Relaxed structures from a DFT study of Al(CH3)2Cl adsorbed on Al-terminated γ-TiAl(110) precovered with 3.7 CH3CH(CH3)O per nm²

They can include metastable forms and reference structures, such as a clean host or a free molecule. Learned potentials proposed many of the starting structures, and made any amorphous part.

A slab (Al49C17ClH41O5Ti36), relaxed in rev-vdW-DF2 with the first 48 atoms held:
149
Lattice="12.1905 0 0 -4.0635 11.2331 0 0 0 27.5" pbc="T T F"
Al 0 1.404 6
Al 4.064 1.404 6
Al 8.127 1.404 6
Al 0 4.212 6
Al 4.064 4.212 6
Al 8.127 4.212 6
Al 0 7.021 6
Al 4.064 7.021 6
Al 8.127 7.021 6
Al 0 9.829 6
Al 4.064 9.829 6
Al 8.127 9.829 6
Ti 2.032 0 7.404
Ti 6.095 0 7.404
Ti 10.159 0 7.404
Ti 2.032 2.808 7.404
Ti 6.095 2.808 7.404
Ti 10.159 2.808 7.404
Ti -2.032 5.617 7.404
Ti 2.032 5.617 7.404
Ti 6.095 5.617 7.404
Ti -2.032 8.425 7.404
Ti 2.032 8.425 7.404
Ti 6.095 8.425 7.404
Al 0 1.404 8.808
Al 4.064 1.404 8.808
Al 8.127 1.404 8.808
Al 0 4.212 8.808
Al 4.064 4.212 8.808
Al 8.127 4.212 8.808
Al 0 7.021 8.808
Al 4.064 7.021 8.808
Al 8.127 7.021 8.808
Al 0 9.829 8.808
Al 4.064 9.829 8.808
Al 8.127 9.829 8.808
Ti 2.032 0 10.212
Ti 6.095 0 10.212
Ti 10.159 0 10.212
Ti 2.032 2.808 10.212
Ti 6.095 2.808 10.212
Ti 10.159 2.808 10.212
Ti -2.032 5.617 10.212
Ti 2.032 5.617 10.212
Ti 6.095 5.617 10.212
Ti -2.032 8.425 10.212
Ti 2.032 8.425 10.212
Ti 6.095 8.425 10.212
Al 0.002 1.411 11.634
Al 4.053 1.412 11.628
Al 8.129 1.408 11.629
Al 0.001 4.206 11.608
Al 4.069 4.199 11.622
Al 8.129 4.193 11.614
Al -0.001 7.032 11.615
Al 4.07 7.031 11.619
Al 8.129 7.027 11.606
Al -0.012 9.824 11.624
Al 4.067 9.821 11.627
Al 8.129 9.822 11.614
Ti -2.027 5.602 12.91
Ti 2.04 5.617 12.911
Ti 6.122 5.619 12.916
Ti 2.02 11.229 12.914
Ti 1.993 0 12.969
Ti 10.179 0 12.987
Ti 10.144 2.801 13.048
Ti -2.038 8.415 13.033
Ti 6.1 8.429 13.049
Ti 2.017 2.823 13.052
Ti 6.121 2.806 13.066
Ti 2.031 8.419 13.052
Al 0.006 1.391 14.421
Al 4.106 1.436 14.391
Al -0.036 4.197 14.434
Al 4.045 4.201 14.407
Al 8.119 4.208 14.441
Al -0.036 7.019 14.416
Al 4.057 7.042 14.414
Al 8.118 7.037 14.425
Al 0.023 9.786 14.393
Al 4.064 9.818 14.422
Al 8.132 9.834 14.351
Al 8.136 1.398 14.471
O -0.259 11.228 15.612
O 0.106 5.615 15.724
O 4.208 5.622 15.687
O 8.27 5.637 15.726
O 3.882 11.199 15.742
H 2.064 5.565 16.412
H 1.914 11.052 16.37
H 1.943 0.009 16.51
H 6.126 5.541 16.46
H 10.02 5.108 16.703
H -2.373 7.609 16.702
H 6.034 9.872 16.742
C 3.005 0.028 16.834
C 1.054 5.617 16.849
C 2.907 11.127 16.842
C 5.099 5.591 16.853
H 2.953 2.183 16.958
H 4.982 3.448 17.048
C 9.062 5.589 16.964
H 5.154 7.747 17.042
H 1.1 7.779 16.975
H 3.11 8.981 17.03
H 6.83 2.042 17.075
H 0.928 3.471 17.134
H -0.911 9.121 17.061
H 7.642 9.28 17.203
Cl 10.259 2.246 17.311
C 9.303 6.999 17.46
C 6.833 9.97 17.487
Al 11.566 0.565 17.645
C 3.308 1.325 17.551
H 7.979 3.814 17.603
C 0.904 6.911 17.623
C 7.042 1.15 17.686
H 4.39 1.423 17.7
C 4.792 4.344 17.655
C 0.803 4.399 17.714
C 4.925 6.863 17.654
H 8.345 7.477 17.714
C 3.176 9.881 17.66
C -0.758 10.029 17.661
H 3.739 4.335 17.977
C 8.325 4.772 18.01
H 3.898 6.949 18.041
H -0.109 7.001 18.042
H 0.28 10.037 18.023
H 8.034 1.264 18.14
H -0.215 4.405 18.131
H 4.172 9.919 18.121
H 7.46 5.33 18.396
H -2.273 6.978 18.374
H 6.294 1.099 18.492
H 2.82 1.359 18.532
H 1.521 4.379 18.55
H 1.624 6.939 18.456
H 5.616 6.867 18.512
H 6.46 9.643 18.476
H 2.428 9.786 18.463
H -1.432 9.979 18.53
H 5.429 4.288 18.551
H 8.999 4.551 18.852
C 0.434 0.961 19.254
H 0.886 1.96 19.297
H 1.19 0.208 19.518
H 11.853 0.928 20.048

A slab (Al48C15H35O5Ti36), relaxed in rev-vdW-DF2 with the first 48 atoms held:
139
Lattice="12.1905 0 0 -4.0635 11.2331 0 0 0 32.5" pbc="T T F"
Al 0 1.404 6
Al 4.064 1.404 6
Al 8.127 1.404 6
Al 0 4.212 6
Al 4.064 4.212 6
Al 8.127 4.212 6
Al 0 7.021 6
Al 4.064 7.021 6
Al 8.127 7.021 6
Al 0 9.829 6
Al 4.064 9.829 6
Al 8.127 9.829 6
Ti 2.032 0 7.404
Ti 6.095 0 7.404
Ti 10.159 0 7.404
Ti 2.032 2.808 7.404
Ti 6.095 2.808 7.404
Ti 10.159 2.808 7.404
Ti -2.032 5.617 7.404
Ti 2.032 5.617 7.404
Ti 6.095 5.617 7.404
Ti -2.032 8.425 7.404
Ti 2.032 8.425 7.404
Ti 6.095 8.425 7.404
Al 0 1.404 8.808
Al 4.064 1.404 8.808
Al 8.127 1.404 8.808
Al 0 4.212 8.808
Al 4.064 4.212 8.808
Al 8.127 4.212 8.808
Al 0 7.021 8.808
Al 4.064 7.021 8.808
Al 8.127 7.021 8.808
Al 0 9.829 8.808
Al 4.064 9.829 8.808
Al 8.127 9.829 8.808
Ti 2.032 0 10.212
Ti 6.095 0 10.212
Ti 10.159 0 10.212
Ti 2.032 2.808 10.212
Ti 6.095 2.808 10.212
Ti 10.159 2.808 10.212
Ti -2.032 5.617 10.212
Ti 2.032 5.617 10.212
Ti 6.095 5.617 10.212
Ti -2.032 8.425 10.212
Ti 2.032 8.425 10.212
Ti 6.095 8.425 10.212
Al -0.003 1.418 11.62
Al 4.06 1.41 11.608
Al 8.125 1.42 11.618
Al 0.01 4.207 11.631
Al 4.064 4.2 11.619
Al 8.124 4.206 11.631
Al 0.009 7.026 11.63
Al 4.065 7.033 11.619
Al 8.125 7.025 11.631
Al -0.003 9.814 11.617
Al 4.062 9.822 11.608
Al 8.125 9.815 11.619
Ti 2.018 0.001 12.914
Ti 6.083 0.001 12.91
Ti -2.016 5.615 12.926
Ti 6.079 11.229 12.914
Ti 2.032 2.805 13.047
Ti 2.09 5.618 12.97
Ti 6.06 5.616 12.987
Ti 2.025 8.427 13.046
Ti 6.104 2.81 13.053
Ti 10.152 2.81 13.069
Ti -2.033 8.423 13.066
Ti 6.108 8.422 13.054
Al 0.022 1.419 14.422
Al 4.09 1.429 14.409
Al 8.131 1.399 14.432
Al -0.03 4.201 14.427
Al 4.067 4.216 14.361
Al 8.116 4.198 14.43
Al -0.033 7.036 14.424
Al 4.069 7.018 14.36
Al 8.126 7.029 14.435
Al 0.014 9.826 14.428
Al 4.089 9.799 14.402
Al 8.142 9.822 14.426
O 3.946 0.033 15.715
O 12.058 0.007 15.723
O 0.224 5.624 15.711
O 8.258 5.609 15.721
O 3.93 11.186 15.712
H 2.191 5.633 16.366
H 10.138 0.032 16.506
H 2.042 0.141 16.528
H -2.006 5.552 16.494
H 2.037 10.992 16.533
C 1.178 5.637 16.818
C 11.172 0.015 16.889
C 3.081 0.093 16.895
C 9.15 5.582 16.881
C 3.073 11.098 16.896
H 1.14 3.485 17.027
H 1.145 7.794 16.983
H 6.928 2.013 17.111
H 11.248 2.17 17.095
H 3.272 2.251 17.061
H 9.053 3.43 17.075
H 9.177 7.737 17.076
H 3.39 8.955 17.087
H 7.067 9.091 17.094
H -1.041 9.171 17.117
C 0.993 4.382 17.648
C 0.991 6.91 17.621
C 7.27 1.146 17.698
C 11.433 1.27 17.701
C 3.405 1.351 17.683
C 8.871 4.327 17.685
C 8.949 6.85 17.688
C 3.462 9.868 17.7
C 7.338 9.979 17.687
C -0.789 10.062 17.713
H 4.443 1.331 18.046
H 8.317 1.31 17.995
H 7.826 4.312 18.033
H 7.909 6.924 18.043
H 8.393 9.894 17.99
H 0.283 1.298 18.063
H -0.017 4.347 18.086
H -0.021 6.956 18.052
H 0.253 9.972 18.056
H 4.493 9.952 18.076
H 1.725 6.95 18.441
H 1.731 4.356 18.465
H 6.66 1.089 18.613
H 10.762 1.304 18.574
H 2.734 1.437 18.552
H 9.535 4.281 18.564
H 9.62 6.858 18.561
H 2.787 9.752 18.562
H 6.719 9.982 18.598
H -1.444 10.078 18.599
